DFT results

[DFT-r2SCAN] Mg2Zn3Ga4 [Fmmm]: calculated bandgap = 0.00 eV